First-principles data

amorphous Al2O3 with 7.2 OH per 100 Å² of surface, reaction O-H* + MoO2Cl2 → O-MoO2Cl* + HCl at a full inhibitor layer of hexafluoroacetylacetone (enol) (bound by Hhfac + OH* → C5HO2F6* + H2O; 2.7 per nm²), less one molecule per cell,, in-plane cell area 1.11 nm²
functional: r²SCAN+rVV10
remark: one patch of a glass that a learned potential made; the slab has a lower form
length of the reacting H–Cl bond in the transition-state structure: 1.61 Å
length of the reacting Mo–O bond in the transition-state structure: 2.19 Å
length of the reacting O–H bond in the transition-state structure: 1.13 Å
length of the reacting Mo–Cl bond in the transition-state structure: 3.41 Å

amorphous Ta2O5 with 4.7 OH per nm², reaction O-H* + HfCl4 → O-HfCl3* + HCl at a full inhibitor layer of ethanol (bound by EtOH + OH* → C2H5O* + H2O; 4.7 per nm²), less one molecule per cell,, 1.27 nm² cell
functional: r²SCAN+rVV10
remark: one patch of a glass that a learned potential made; the slab has a lower form
length of the reacting H–Cl bond in the transition-state structure: 1.41 Å
length of the reacting Hf–O bond in the transition-state structure: 2.27 Å
length of the reacting O–H bond in the transition-state structure: 1.44 Å
length of the reacting Hf–Cl bond in the transition-state structure: 2.78 Å

amorphous SiO2 with 4.1 OH per 100 Å² of surface, reaction O-H* + MoO2Cl2 → O-MoO2Cl* + HCl at a full inhibitor layer of benzotriazole (bound by benzotriazole + OH* → C6H4N3* + H2O; 2.1 per nm²), less one molecule per cell,, in-plane cell area 1.45 nm²
functional: r²SCAN+rVV10
remark: one patch of a glass that a learned potential made; the reference layer relaxed to a lower form; the slab has a lower form
length of the reacting H–Cl bond in the transition-state structure: 1.54 Å
length of the reacting Mo–O bond in the transition-state structure: 2.00 Å
shortest of the 3 reacting O–H distances at the transition state: 1.05 Å
longest reacting O–H bond distance in the transition-state structure, of 3: 1.42 Å
length of the reacting Mo–Cl bond in the transition-state structure: 2.66 Å

bare Ru(0001), reaction [C4H10O3P]H* + HfCl4 → [C4H10O3P]HfCl3* + HCl at a full inhibitor layer of butylphosphonic acid (bound by BuPO3H2 → PC4H10O3* + ½ H2; 5.7 per nm²), less one molecule per cell,, 1.57 nm² cell
functional: r²SCAN+rVV10
remark: the reference layer relaxed to a lower form
length of the reacting H–Cl bond in the transition-state structure: 2.00 Å
length of the reacting Hf–O bond in the transition-state structure: 2.69 Å
length of the reacting O–H bond in the transition-state structure: 0.99 Å
length of the reacting Hf–Cl bond in the transition-state structure: 2.51 Å

clean (110) surface of tungsten, reaction [C6H4N3]H* + HfCl4 → [C6H4N3]HfCl3* + HCl at a full inhibitor layer of benzotriazole (bound by benzotriazole → C6H5N3*; 2.0 per nm²), in-plane cell area 1.48 nm²
functional: r²SCAN+rVV10
remark: an unconfirmed saddle
length of the reacting H–Cl bond in the transition-state structure: 1.57 Å
length of the reacting Hf–N bond in the transition-state structure: 2.18 Å
length of the reacting N–H bond in the transition-state structure: 1.31 Å
length of the reacting Hf–Cl bond in the transition-state structure: 3.60 Å

amorphous Si3N4, surface groups: 4.3 NH2/nm² + 4.3 NH/nm², reaction N-H* + MoO2Cl2 → N-MoO2Cl* + HCl at a full inhibitor layer of HCOOH (bound by HCOOH + NH2* → CHO2* + NH3; 4.3 per nm²), in-plane cell area 1.16 nm²
functional: r²SCAN+rVV10
remark: an unconfirmed saddle; one patch of a glass that a learned potential made; the slab has a lower form
length of the reacting H–Cl bond in the transition-state structure: 1.46 Å
length of the reacting Mo–N bond in the transition-state structure: 2.03 Å
length of the reacting N–H bond in the transition-state structure: 1.43 Å
length of the reacting Mo–Cl bond in the transition-state structure: 3.07 Å

Cu2O(100) slab with 5.6 bridge-bonded OH per nm² (native Cu oxide model), reaction O-H* + MoCl5 → O-MoCl4* + HCl at a full inhibitor layer of (dimethylamino)trimethylsilane (bound by SiMe3(NMe2) + H* → SiC3H9* + C2H7N; 2.8 per nm²), less one molecule per cell,, in-plane cell area 1.43 nm²
functional: r²SCAN+rVV10
length of the reacting H–Cl bond in the transition-state structure: 1.33 Å
length of the reacting Mo–O bond in the transition-state structure: 1.87 Å
length of the reacting O–H bond in the transition-state structure: 1.71 Å
length of the reacting Mo–Cl bond in the transition-state structure: 2.72 Å

bare Mo(110), reaction [C6H5N]H* + MoCl5 → [C6H5N]MoCl4* + HCl at a full inhibitor layer of aniline (bound by aniline → C6H6N* + ½ H2; 2.6 per nm²), 1.54 nm² cell
functional: r²SCAN+rVV10
length of the reacting H–Cl bond in the transition-state structure: 1.43 Å
length of the reacting Mo–N bond in the transition-state structure: 1.88 Å
length of the reacting N–H bond in the transition-state structure: 1.53 Å
length of the reacting Mo–Cl bond in the transition-state structure: 3.78 Å

amorphous HfO2 with 6.7 OH per nm², reaction O-H* + HfCl4 → O-HfCl3* + HCl at a full inhibitor layer of aniline (bound by aniline + OH* → C6H6N* + H2O; 4.2 per nm²), 1.19 nm² cell
functional: r²SCAN+rVV10
remark: one patch of a glass that a learned potential made
length of the reacting H–Cl bond in the transition-state structure: 1.55 Å
length of the reacting Hf–O bond in the transition-state structure: 2.16 Å
length of the reacting O–H bond in the transition-state structure: 1.19 Å
length of the reacting Hf–Cl bond in the transition-state structure: 3.48 Å

amorphous TiO2 with 4.1 OH per 100 Å² of surface, reaction O-H* + MoO2Cl2 → O-MoO2Cl* + HCl at a full inhibitor layer of bis(dimethylamino)dimethylsilane (bound by SiMe2(NMe2)2 + H* → SiC4H12N* + C2H7N; 2.0 per nm²), less one molecule per cell,, in-plane cell area 1.46 nm²
functional: r²SCAN+rVV10
remark: one patch of a glass that a learned potential made
length of the reacting H–Cl bond in the transition-state structure: 1.55 Å
length of the reacting Mo–O bond in the transition-state structure: 1.97 Å
length of the reacting O–H bond in the transition-state structure: 1.20 Å
length of the reacting Mo–Cl bond in the transition-state structure: 2.91 Å

hydroxylated m-ZrO2(-111), bridging OH coverage 4.5 nm⁻², reaction [C4H10O3P]H* + HfCl4 → [C4H10O3P]HfCl3* + HCl at a full inhibitor layer of butylphosphonic acid (bound by BuPO3H2 + OH* → PC4H10O3* + H2O; 4.5 per nm²), in-plane cell area 1.33 nm²
functional: r²SCAN+rVV10
remark: an unconfirmed saddle; the reference layer relaxed to a lower form
length of the reacting H–Cl bond in the transition-state structure: 1.45 Å
length of the reacting Hf–O bond in the transition-state structure: 2.06 Å
length of the reacting O–H bond in the transition-state structure: 1.42 Å
length of the reacting Hf–Cl bond in the transition-state structure: 2.68 Å